Simulation summary

Q: What does r2SCAN on HSE06 geometries give for a F_O-Al_Ti pair in rutile (titania) (charge -1, spin 1/2, about C1 symmetry, nucleus: F with 1 Al at 1.91 Å and 2 Ti at 2.18 to 2.20 Å, part of the defect, 4.44 Å from the atom with the most spin) (remark: in a test radical the isotropic part was over 25% off the all-electron value)?
A: The ¹⁹F isotropic hyperfine interaction A_iso is -0.77 MHz and the axial component b of the fluorine-19 hyperfine interaction (A∥ = a_iso + 2b) is 0.18 MHz.

Task: estimate the DD-PBE0 on HSE06 geometries result for a Fᵢ-Ge_Ga pair in α-gallium(III) nitride (charge +1, spin 1/2, about C1 symmetry, nucleus: F with 1 Ga at 1.87 Å, part of the defect, 2.15 Å from the atom with the most spin) (remark: this charge is never the stable one).
Answer: ¹⁹F isotropic hyperfine interaction A_iso 311 MHz, axial component b of the fluorine-19 hyperfine interaction (A∥ = a_iso + 2b) 137 MHz and N↑ − N↓ in the atom's Voronoi cell 0.070 electrons